With PBEsol, we obtain for Zn5SSe3Te (space group R3m, No. 160) a mean electron effective mass of 0.09 m_e.